Computed values

crystal	symmetry	system	method	remark	result
ordered In$_{0.5}$Ga$_{0.375}$Al$_{0.125}$As	Pm	neutral Ga vacancy (site 1 of 3), simulation box of 32 atoms	HSE06 hybrid DFT	-	calculated HOMO-LUMO energy gap ΔE$_{HL}$ 0.000 eV
sulphotsumoite (Bi$_3$Te$_2$S)	-	-	HSE06+D3(BJ)	-	calculated HOMO-LUMO energy gap ΔE$_{HL}$ 0.038 eV
NaCl-type SnSe	-	Zn-for-Sn substitution, 1 of 16 replaced	HSE06 hybrid DFT	-	calculated HOMO-LUMO energy gap ΔE$_{HL}$ 0.116 eV
AlIn$_6$P$_5$Sb$_2$	R3m	-	r2SCAN+rVV10	-	calculated HOMO-LUMO energy gap ΔE$_{HL}$ 0.000 eV
β-MoSi2	P6222	Pd substituting for Si, 1 in 18	r2SCAN+D3(BJ)-ATM	-	calculated HOMO-LUMO energy gap ΔE$_{HL}$ 0.000 eV
Ag3PS4	Pmn21	Mo substituting for P, 1 in 4	HSE06 hybrid DFT	-	calculated HOMO-LUMO energy gap ΔE$_{HL}$ 0.940 eV; total spin magnetic moment of the cell 1 μ_B; largest atomic spin magnetic moment 0.662 μ_B
Al$_2$Nb$_3$C	P4$_1$32	Cr-for-Nb substitution, 4.17% Cr-doped	HSE06 hybrid DFT	doubtful: the moment doesn't fit the electron count, so bands are partly filled on this k-mesh	calculated HOMO-LUMO energy gap ΔE$_{HL}$ 0.000 eV; total spin magnetic moment of the cell 2.249 μ_B; largest atomic spin magnetic moment 2.774 μ_B
palmierite-type V$_2$Ba$_3$O$_8$	-	Lu-for-vanadium substitution, 1 of 4 replaced	HSE06 hybrid DFT	-	calculated HOMO-LUMO energy gap ΔE$_{HL}$ 2.424 eV; total spin magnetic moment of the cell 0.000 μ_B
InTiHf$_2$N	P4/mmm	neutral N vacancy, simulation box of 30 atoms	r2SCAN meta-GGA	doubtful: the moment doesn't fit the electron count, so bands are partly filled on this k-mesh	calculated HOMO-LUMO energy gap ΔE$_{HL}$ 0.000 eV
HgAg$_2$O$_4$	I4$_1$/a	Zn-for-Ag substitution, 1 of 8 replaced	r2SCAN+D4	-	calculated HOMO-LUMO energy gap ΔE$_{HL}$ 0.277 eV
Sr-hardystonite (ZnSr$_2$Si$_2$O$_7$)	-	Sb-for-Zn substitution, 1 of 4 replaced	HSE03	-	calculated HOMO-LUMO energy gap ΔE$_{HL}$ 1.697 eV; total spin magnetic moment of the cell 1 μ_B; largest atomic spin magnetic moment 0.197 μ_B
HfV2O7	Pa-3	Cd substituting for V, 1 in 8	HSE06+SOC	-	calculated HOMO-LUMO energy gap ΔE$_{HL}$ 2.776 eV; total spin magnetic moment of the cell 3 μ_B; largest atomic spin magnetic moment 0.653 μ_B; maximum absolute m$_{orb}$ over all atomic sites 0.007 μ_B
HP2-SiS$_2$	P2$_1$/c	Na-for-Si substitution (site 3 of 3), 1 of 12 replaced	DD-RSH-CAM	-	calculated HOMO-LUMO energy gap ΔE$_{HL}$ 2.490 eV; total spin magnetic moment of the cell 1 μ_B; largest atomic spin magnetic moment 0.290 μ_B
TiBe	Pm$\bar{3}$m	-	HISS	-	calculated HOMO-LUMO energy gap ΔE$_{HL}$ 0.000 eV
stannite-type SnZnCu$_2$S$_4$	-	Re-for-Cu substitution, 1 of 8 replaced	DFT-LDA	-	calculated HOMO-LUMO energy gap ΔE$_{HL}$ 0.000 eV
Zn$_3$CdCsAs$_3$	Pmm2	neutral Zn vacancy (site 3 of 3), simulation box of 32 atoms	DFT-LDA	-	calculated HOMO-LUMO energy gap ΔE$_{HL}$ 0.000 eV